Simulation summary

crystal, case, theory, remark, result
gallium(III) phosphide, "Ru_Ga center, net spin moment: 1 μB for charge 0, 2 μB for charge -1", r2SCAN, "the spin is unsure; such barriers missed their lab check, and real ones can be far lower", "non-radiative electron-capture barrier by Marcus theory, starting from charge state 0 0.37 eV; activation barrier for capture of a hole at charge -1, Marcus model 1.57 eV"
reaction CN* → C* + N* on Ni/Si-terminated NiSi(010) (axes b < a < c), -, harmonic transition-state theory on RPBE//rev-vdW-DF2, -, "log10(k_f/s⁻¹) at 200 °C -6.6; log10(k_f/s⁻¹) at 300 °C -3.2; log10(k_f/s⁻¹) at 400 °C -0.8; log10 of the reverse rate coefficient in s⁻¹ per surface site at 300 °C, for unit coverages of the reacting species -5.5"
a-SiO2 slab with 4.1 surface OH per nm², "reaction [C2H3O2]* + Ru(EtCp)2 → EtCp* + [C2H3O2]Ru(EtCp) (Ru(EtCp)2 = bis(ethylcyclopentadienyl)ruthenium) at a full inhibitor layer of acetic acid (bound by AcOH + OH* → C2H3O2* + H2O; 3.4 per nm²), A = 1.45 nm², P = 10 Pa", transition-state theory on ωB97M-V//r2SCAN+rVV10, "not checked against measurements; from a constrained structure, not a true saddle; one patch of a glass that a learned potential made; the slab has a lower form; with estimated vibrations", "log10 of the first-order rate constant for reaction of the adsorbed species, in s⁻¹, at 250 °C -22.2"
otherwise clean Si(001)-2×1, "band of the Si-Si stretch of SiH2 bonded to two Si (mixed with the motion of the slab's own bonds; the lower in wavenumber of 2 such; one mode per cell) at the reacting site before the step SiH2* → Si* + H2(g) (bridging the two atoms of one dimer (Si and Si)), 2.4 nm² cell", rev-vdW-DF2, "less sure, as it couples to atoms that were held", harmonic frequency ω 412 cm⁻¹